* alpha-quartz silica (P3₂21), Hg-on-Si substitution (HgSi), total magnetic moment 0 μB for q = 0 and 1 μB for q = -1, metastable configuration at q = -1: DFT-HSE06 mass-weighted atomic displacement between the relaxed 0 and -1 charge states 16.00 amu^½ Å, largest atomic displacement between the 0 and -1 charge states 1.51 angstrom
* the aqueous cleavage of the Si-Si bond of SiH2(OH)-Si(GeH3)3 (a cluster model of SiGe) by HF, 3 further explicit waters, etchant at 1 mol/L, associative path: ωB97M-V/SMD//B3LYP-D4 (remark: this method missed its lab check; the change with temperature is unreliable) ΔG‡ at 80 °C (maximum rise in G from the reactants or any prior minimum) 72.0 kJ/mol, log10 of the per-bond transition state theory rate in s⁻¹ at 80 °C in 1 M etchant 2.2
* GeH(OH)₂-SiH₃ cluster model of SiGe at the first transition state of germanium–silicon bond scission by OH⁻ in water, 3 further explicit waters, etchant at 1 mol/L, associative path; at this point: Ge-O forms and H transfer: B3LYP-D4/C-PCM d(Ge–Si) for the bond to the leaving group 2.392 angstrom, imaginary frequency magnitude 871 cm-1, incipient Ge–O bond length 2.949 angstrom, ∠(incoming group···central atom–leaving group) 71 degrees
* (0001) surface of β-Si₃N₄ carrying 6.0 fluorine atoms and 6.0 NH groups per nm², following HF adsorption to a coverage of 5.3 nm⁻², surface unit cell of 1.50 nm²: r2SCAN+rVV10 (remark: a rebuilt layer, which a real surface needn't reach; from a provisional projection) mean ICOHP of the intact N–Si back bonds before modification, for surface N bonded to 1 H of the added atoms -8.19 eV, back-bond strength as mean ICOHP after modification, intact N–Si bonds of surface N bonded to 1 added H -8.76 eV
* the gas-phase reaction Ge(CF3)Cl3 → Ge(CF3)Cl2 + Cl: a collision-limit estimate on r2SCAN-D4//PBE0-D3(BJ) (remark: not checked against measurements) log10 of an upper bound on the high-pressure rate constant in s⁻¹ at 200 °C -23.2, log10 of an upper bound on the high-pressure rate constant in s⁻¹ at 300 °C -16.1, log10 of an upper bound on the high-pressure rate constant in s⁻¹ at 400 °C -11.1
* amorphous mixed oxide of indium, gallium and zinc in the atomic proportions 1:3:6, In atom (neighbours O at 2.02, 2.03, 2.08 and 2.12 Å; nearest metal Zn at 3.11 Å; 2.03 Å from the defect) at an O vacancy (charge +1; the missing O was bonded to 1 In, 1 Ga and 2 Zn; nearest metals Ga at 1.8 Å, In at 2.0 Å, Zn at 2.1 Å, Zn at 2.1 Å and Zn at 3.5 Å): HSE06 on r2SCAN geometries (remark: a learned potential made the glass; this form is never the stable one in HSE06) s-orbital spin population in the atom's PAW sphere 0.011 electrons, p spin population ρ_p inside the atom's PAW sphere 0.010 electrons, d-orbital spin population in the atom's PAW sphere 0.008 electrons
* Nb(110) with 7.3 F/nm² on the terrace, etch step *NbF3 + *F → NbF4(g) (the Nb is an adatom, and takes F from the terrace), surface unit cell of 1.23 nm²: r2SCAN+rVV10 (remark: not checked against measurements; the saddle may be that of another motion) energy barrier 0.39 eV, reverse barrier height referenced to the adsorbed products 0.44 eV
* non-crystalline InGaZnO₄ formed by cooling at 3 kelvin per picosecond, Zn atom (bonded to 4 O; 3.93 Å from the defect) at an O vacancy (charge +2; the missing O was bonded to 3 In; nearest metals In at 2.2 Å, In at 2.3 Å, In at 2.4 Å, Zn at 2.8 Å and Ga at 3.4 Å): HSE06 on r2SCAN geometries (remark: such values missed their lab check; a learned potential made the glass; includes a lasting rearrangement of the glass) ⁶⁷Zn quadrupolar coupling constant C_Q 25.7 MHz